beta-Ga2O3 (C2/m), S on O's site next to a vacancy of O, on the O site with 3 Ga neighbours at a mean 1.91 Å and the O site with 4 Ga neighbours at a mean 2.01 Å, net spin 0 μB at charge +2 and 1 μB at charge +1, in a metastable form at charge +1 by DFT-HSE06 (remark: one charge is never the lowest (negative U)) => charge-state transition level (+2/+1) referenced to the VBM 4.06 eV, charge-state transition level (+2/+1) under the CBM 0.15 eV
monoclinic zirconium(IV) oxide, (Ge_Zr + Ti_Zr) complex, in its lowest form at each charge by DFT-r2SCAN (remark: the pair may not be bound; its two charges lie on unlike sites or axes; not checked against measurements) => charge-state transition level (-2/-3) referenced to the VBM 3.70 eV, pressure coefficient of the (-2/-3) charge transition level with respect to the valence band edge 33 meV/GPa, ∂(E_CBM − ε(-2/-3))/∂P -32 meV/GPa
ferroelectric lithium metaniobate (R3c, no. 161), Pt_Nb center by r²SCAN with HSE06 band edges (remark: spin-orbit coupling matters here, and is left out; less sure for a partly filled d or f shell; the host's gap is unsure) => charge-state transition level (+2/+1) referenced to the VBM 1.41 eV, charge-state transition level (+2/+1) under the CBM 3.62 eV, charge-state transition level (+1/0) referenced to the VBM 1.65 eV, donor ionization energy (+1/0) 3.38 eV, acceptor ionization energy (0/-1) 1.90 eV, charge-state transition level (0/-1) under the CBM 3.13 eV
cubic InAl₃As₄ (P4̄3m, no. 215), Be_In center, an ordered alloy by DD-RSH-CAM + a hydrogenic model with r²SCAN's band mass (remark: this method missed its lab check) => acceptor ionization energy (0/-1) 0.09 eV, charge-state transition level (0/-1) under the CBM 2.17 eV
cubic Al₄Sb₃As (P4̄3m, no. 215), Sn_Sb center, an ordered alloy by G₀W₀@r²SCAN + r²SCAN+rVV10 relaxation energies (remark: spin-orbit coupling matters here, and is left out; not converged with the cell's size; not checked against measurements) => acceptor ionization energy (0/-1) 0.47 eV
zinc-blende ZnS, Cuᵢ center by DD-RSH-CAM + a hydrogenic model with r²SCAN's band mass (remark: a lower state may be missing; less sure for a partly filled d or f shell; this method missed its lab check) => charge-state transition level (+1/0) referenced to the VBM 4.06 eV, donor ionization energy (+1/0) 0.04 eV
ZB indium monophosphide, Pd_In center, in its lowest form at each charge by DFT-r2SCAN (remark: the same atoms are lower as another defect; the spin is unsure) => charge-state transition level (+1/0) referenced to the VBM 0.06 eV, pressure coefficient of the (+1/0) charge transition level with respect to the valence band edge 0 meV/GPa, ∂(E_CBM − ε(+1/0))/∂P 86 meV/GPa
AlSb (F-43m), Pd on Al's site by G₀W₀@r²SCAN + r²SCAN+rVV10 relaxation energies (remark: spin-orbit coupling matters here, and is left out; less sure for a partly filled d or f shell; not converged with the cell's size; not checked against measurements) => charge-state transition level (-1/-2) referenced to the VBM 1.27 eV
ceria (ceric oxide) (Fm3̄m, no. 225), Bᵢ center by r²SCAN with HSE06 band edges + a polaron self-interaction correction (remark: r2SCAN misplaces the host's 4f levels; a lower state may be missing; the host's gap may be too narrow) => charge-state transition level (+3/+2) referenced to the VBM 2.91 eV, charge-state transition level (+3/+2) under the CBM 0.72 eV
vanadium on Mo's site beside O on Te's site in free-standing monolayer 2H-MoTe2 by rev-vdW-DF2 (remark: such values missed their lab check) => charge-state transition level (+1/0) referenced to the VBM -0.23 eV, donor ionization energy (+1/0) 1.33 eV, CTL (+1/0) w.r.t. vacuum -5.31 eV, acceptor ionization energy (0/-1) 0.43 eV, charge-state transition level (0/-1) under the CBM 0.67 eV, CTL (0/-1) w.r.t. vacuum -4.65 eV
4H-carborundum, pair made of substitutional vanadium on the Si site and a C vacancy defect, in its lowest form at each charge by DFT-HSE06 (remark: the spin is unsure; not checked against measurements) => acceptor ionization energy (0/-1) 1.75 eV, pressure coefficient of the (0/-1) charge transition level with respect to the valence band edge -3 meV/GPa, ∂(E_CBM − ε(0/-1))/∂P 6 meV/GPa
hafnon (hafnium(IV) silicate), (La_Hf + Y_Hf) complex, in its lowest form at each charge by HSEsol (remark: not checked against measurements) => charge-state transition level (+1/0) referenced to the VBM 0.23 eV, pressure coefficient of the (+1/0) charge transition level with respect to the valence band edge -2 meV/GPa, ∂(E_CBM − ε(+1/0))/∂P 25 meV/GPa
rutile (titanium(IV) oxide), Hg_Ti center, net spin 0 μB at charge 0 and 1 μB at charge -1, in a metastable form at charge -1 by DFT-r2SCAN (remark: one charge is never the lowest (negative U); one charge would lose its carrier to a band; depends on the cell's size; this method missed its lab check) => acceptor ionization energy (0/-1) 2.30 eV, charge-state transition level (0/-1) under the CBM -0.08 eV
monoclinic ScAl₇N₈ (Cm, no. 8), Re_Al center, an ordered alloy, on the 2a site with 4 N neighbours at a mean 1.91 Å by DD-RSH-CAM (remark: spin-orbit coupling matters here, and is left out; less sure for a partly filled d or f shell; the carriers may be the host's own; a charge may not be stable) => charge-state transition level (+4/+3) referenced to the VBM 0.56 eV, charge-state transition level (+4/+3) under the CBM 5.44 eV
an extra Ni atom in amorphous SiOₓ with x = 1.75, mean over cells' lowest sites by PBEsol on r²SCAN geometries (remark: not checked against measurements; the glass is a bond-switching model; charge or spin leaves the guest in some cells; an electronic state is unsure; inside a band) => charge-state transition level (+3/+2) referenced to the VBM -0.88 eV
beta-trisilicon tetranitride, (P_Si + Oᵢ) complex, net spin 1 μB at charge 0 and 0 μB at charge -1 by HISS (remark: it has rearranged away from the named sites; this method missed its lab check) => acceptor ionization energy (0/-1) 2.19 eV, charge-state transition level (0/-1) under the CBM 4.44 eV